Computed values

Compound	Space group	System	Method	Remark	Specific surface energy [J m⁻²]
Au2SnBi2(0 1 0)	P21/m	6.5-Å-thick slab	HSE06	doubtful: it includes the strain energy of another functional's geometry	0.34
Hf3AuCu2Zn3(10-10)	P-62m	12.0-Å-thick slab	HSE06	doubtful: it includes the strain energy of another functional's geometry	2.25
Mg5Pd6Sn	P2/m	(001) surface, 19.9 Å film	SevenNet-0 (machine-learned potential)	doubtful	1.11
MgScHf(1 0 0)	P4/nmm	6.3-Å-thick slab	PBEsol	-	1.45
CuClI(1 0 0)	P-1	16.2-Å-thick slab	HSE06	doubtful: it includes the strain energy of another functional's geometry	0.25
Co4ZnAl5(1 1 0)	P4/mmm	4.0-Å-thick slab	PBEsol	-	2.09
ScHfN2	P4/mmm	(110) surface, 9.0 Å film	LDA	doubtful: it includes the strain energy of another functional's geometry	1.88
ScAu3(1 0 0)	Pmmn	4.8-Å-thick slab	HSE06	doubtful: it includes the strain energy of another functional's geometry	0.95
V4Ru3Co(1 1 0)	P4/mmm	4.2-Å-thick slab	MACE-MPA-0 (machine-learned potential)	-	1.96
Hf2Si(1 0 0)	I4/mcm	13.0-Å-thick slab	r²SCAN+SOC	doubtful: it includes the strain energy of another functional's geometry	2.79
RhPdZnGa(1 1 0)	F-43m	12.7-Å-thick slab	PET-MAD-S 1.6 (machine-learned potential)	-	1.43
Sc6AsS5	C2/m	(010) surface, 11.0 Å film	PBEsol	-	1.15
ordered Mg0.25Cd0.25Zn0.5O(1 0 0)	I-4m2	11.1-Å-thick slab	r2SCAN	-	0.71
Tl2CO3	C2/m	(001) surface, 12.8 Å film	LDA	doubtful: it includes the strain energy of another functional's geometry	0.19
GaB3N3P(11-20)	P3m1	4.3-Å-thick slab	PET-OMAD-S (machine-learned potential)	-	0.87
ScRhCuAl(1 1 0)	F-43m	13.1-Å-thick slab	SevenNet-0 (machine-learned potential)	-	1.15